Computed values

We ran GGA-PBE on HgCd₂Zn₂S₅ in R3m, rhombohedral (+3% biaxial (0001) strain at constant perpendicular cell length) and found that its electron effective mass is 0.09 m0.
We ran GGA-PBE on Mg₂SnSiO₆ in R3, rhombohedral and found that its electron effective mass is 0.37 m0.
We ran r²SCAN on GeC₃O₈ in C2, monoclinic and found that its electron effective mass is 0.88 m0.
When WMo₃SeTe₇ in P3m1, trigonal ((0001) in-plane biaxial strain of -1.5%) is calculated with rev-vdW-DF2 (remark: doubtful), the electron effective mass is 0.50 m0.
When ScAlO₃ in R3c, rhombohedral ((0001) in-plane biaxial strain of +3%) is calculated with GGA-PBE (remark: doubtful), the electron effective mass is 3.73 m0.
We ran PBE+D3(BJ) on AlB₇P₈ in Imm2, orthorhombic (remark: doubtful: the gap is so narrow that the bands may be inverted) and found that its electron effective mass is 0.29 m0.
When 14H-SiC (+1.6% biaxial (0001) strain at constant perpendicular cell length) is calculated with GFN1-xTB (tight binding), the electron effective mass is 0.65 m0. When unstrained SiC (α, wurtzite, P63mc) is measured, the electron mass is 0.6 m_e.
When hexagonal BN ((0001) in-plane biaxial strain of -1%) is calculated with GLLB-SC, the electron effective mass is 0.67 m0.
When YTlO3 in R32 is calculated with AM05, the electron effective mass is 0.26 m0.
We ran r²SCAN on C40 CrSi₂ (+1.2% [0001] uniaxial strain) and found that its electron effective mass is 0.89 m0. Measurements on unstrained CrSi2 (C40, P6222) find an electron mass of 12 m_e (density-of-states).
When Ag2GaAlO4 in P-3m1 is calculated with GGA-PBEsol, the electron effective mass is 0.36 m0.
When SnGeSi2O8 in C2 (+1.6% uniaxial strain along [100]) is calculated with r²SCAN, the electron effective mass is 0.59 m0.
When Cs₂RbInF₆ in Fm3̄m, cubic (-1.5% [111] uniaxial strain) is calculated with PBE+D3(BJ), the electron effective mass is 0.51 m0.
When anatase TiO₂ is calculated with GFN1-xTB (tight binding) (remark: doubtful), the electron effective mass is 1.04 m0. In experiments on TiO2 (I41/amd), the electron mass is 1 m_e (anatase, approximate).
When MgLa2O4 in I4/mmm is calculated with PBE+rVV10L, the electron effective mass is 0.57 m0.
When Ge3Si5 in Amm2 (-1% biaxial strain in the (100) plane) is calculated with GGA-PBE, the electron effective mass is 0.32 m0.
We ran PBE+D3(BJ) on γ-HAlO₂ in Cmc2₁, orthorhombic and found that its electron effective mass is 0.43 m0.
We ran GGA-PBEsol on Pb₂HfSnO₆ in Pmm2, orthorhombic (+1.6% [100] uniaxial strain) and found that its electron effective mass is 0.33 m0.
We ran GGA-PBE on ordered Sn₀.₅Ge₀.₅O₂ in I4₁md, tetragonal ((001) in-plane biaxial strain of +3%) and found that its electron effective mass is 0.18 m0.
We ran BLYP on cubic perovskite PbSnO₃ and found that its electron effective mass is 0.23 m0.
When La₂PbHfO₆ in R3̄, rhombohedral (at a pressure of 3 GPa) is calculated with GGA-PBEsol, the electron effective mass is 1.45 m0.
When Li₂Pb₂Mg₂O₅ in P3̄m1, trigonal (in the unit cell of Li₂Ba₂Mg₂O₅) is calculated with GGA-PBE (remark: doubtful), the electron effective mass is 0.58 m0.
When Rb2PbSnF6 in P4/mmm (on the lattice of Cs2PbSnF6) is calculated with mBJ, the electron effective mass is 0.57 m0.
When ordered W₀.₂₅Mo₀.₇₅O₃ in Pm, monoclinic (+1.5% [100] uniaxial strain) is calculated with r2SCAN+SOC, the electron effective mass is 1.13 m0.
When KLiTe in P4/nmm, tetragonal (+3% biaxial (001) strain at constant perpendicular cell length) is calculated with GGA-PBEsol, the electron effective mass is 0.24 m0.
We ran r²SCAN on B₂NP in P3m1, trigonal and found that its electron effective mass is 0.41 m0.
We ran optB88-vdW on CsBr in Pm-3m (on the lattice of CsI) and found that its electron effective mass is 0.34 m0.
When alpha-Al₂O₃ in R3̄c, rhombohedral is calculated with MS2, the electron effective mass is 0.38 m0.
We ran r²SCAN on Ag₃SI in R3, rhombohedral and found that its electron effective mass is 0.19 m0.
We ran LDA on a 2D form of Ge₂PBr (uniaxial Δa/a_0 = +2.4%, with a the shortest lattice vector) and found that its electron effective mass is 0.18 m0.
We ran r²SCAN on In₅AlP₆ in P4̄m2, tetragonal (at a pressure of 6 GPa) and found that its electron effective mass is 0.33 m0.
When LiBiPCl in Pmn2₁, orthorhombic is calculated with GGA-PBEsol, the electron effective mass is 0.14 m0.